Simulation summary

* K$_2$BrF (P4/mmm, tetragonal): PET-OMAD-S (machine-learned potential) (remark: doubtful: the cell and its end members may not have kept one structure) excess enthalpy over a mechanical mixture of Fm$\bar{3}$m KF and Fm$\bar{3}$m KBr 157.8 meV atom⁻¹